NH4⁺-assisted cleavage by F⁻ of the Si–Ge bond in a SiH2(GeH3)-GeH3 cluster representing SiGe in water, associative mechanism, 3 additional explicit waters, preformed etchant complex at 1 mol/L
functional: B3LYP-D4/C-PCM
remark: this method missed its lab check; ωB97M-V's barriers for Ge and SiGe are far above those from measured etch rates
ΔG at 25 °C from the lower to the upper of the two points defining the ωB97M-V barrier: 105.8 kJ mol⁻¹

F⁻-induced scission of the Si-Br bond of the halogen-etched Si model cluster Si(SiH3)3-Br in water, 6 extra explicit H2O, [etchant] = 1 M, associative pathway
functional: B3LYP-D4/C-PCM
remark: this method missed its lab check; rough, as its top isn't a saddle
ΔG at 25 °C from the lower to the upper of the two points defining the ωB97M-V barrier: 34.8 kJ mol⁻¹

Si nitride Si-N bond cleavage by H2PO4⁻ (Si(NH2)F2-NHSiH3 cluster, aqueous phase), 3 extra explicit H2O, [etchant] = 1 M, associative pathway
functional: B3LYP-D4/C-PCM
remark: this method missed its lab check; probably overstates the barrier, as another protonated group would leave first; ωB97M-V's Si-N barriers are far below those from measured etch rates
ΔG at 25 °C from the lower to the upper of the two points defining the ωB97M-V barrier: 32.4 kJ mol⁻¹

neutral aqueous hydrolysis of In(OH)2(H2O)–AsH2 (a cluster mimicking InAs) at the In–As bond, 1 extra explicit H2O, pure water, hydrolysis
functional: B3LYP-D4/C-PCM
remark: this method missed its lab check; the metal has fewer neighbors than in many solids, so may react far more easily than its film; the metal may hold too few waters; ωB97M-V's barriers on metals are below measured ones
ΔG at 25 °C from the lower to the upper of the two points defining the ωB97M-V barrier: 93.9 kJ mol⁻¹